Simulation summary

optB88-vdW//rev-vdW-DF2 run on reaction 1/2 [RhCl3]2(g) + SiH3CH3(g) → Rh(s) + SiCl3CH3(g) + 3/2 H2(g) (remark: this method missed its lab check, putting depositions too far uphill) finished: reaction energy (electronic) = -4.20 eV, free energy change of the reaction at 200 °C, 1 bar of each gas = -4.60 eV, free energy change of the reaction at 300 °C, 1 bar of each gas = -4.68 eV, free energy change of the reaction at 400 °C, 1 bar of each gas = -4.75 eV